Computed values

ωB97M-V//r2SCAN+rVV10 predicts that the reaction toluidine → C7H8N* + H* (by N-H scission, opening one of the surface's Si-O bonds; toluidine = p-toluidine) on amorphous SiO2 surface with an OH density of 4.1 nm⁻² (1.45 nm² supercell) (remark: r2SCAN+rVV10 missed its lab check on barriers; one patch of a glass that a learned potential made; the slab has a lower form) has an activation barrier (from the adsorbed state) of 1.53 eV and a transition-state energy (relative to the separated reactants) of 0.34 eV.